Calculated properties

## La4TiV4O15 (C2/c)
r2SCAN results
compression modulus: 186 GPa